Calculated properties

An O atom (bonded to 2 In and 1 Ga; 3.09 Å from the defect) at interstitial H (charge -1; as a hydroxyl; nearest metals Ga at 2.4 Å, Zn at 2.7 Å, In at 2.7 Å, In at 2.9 Å and Ga at 2.9 Å) in low-density amorphous InGaZnO4 (4.75 g/cm³) was studied in r2SCAN (remark: such values missed their lab check; a learned potential made the glass; it may ionize in a larger cell; metals trap two of the electrons, and in HSE06 such forms are almost never as stable as charge +1), where its ¹⁷O QCC (C_Q) equals 4.97 MHz and its quadrupolar asymmetry equals 0.65.